{"compound": "BaCF", "space_group": "C2/m", "system": "(010) facet, 10.8 Å film", "method": "PBEsol+D3", "E_vac − E_CBM [eV]": 0.67}
{"compound": "ordered Cd₀.₈Zn₀.₂S₀.₂Se₀.₈", "space_group": "R3m", "system": "(112̄0) facet, 4.2 Å film", "method": "DFT-PBEsol", "E_vac − E_CBM [eV]": 3.79}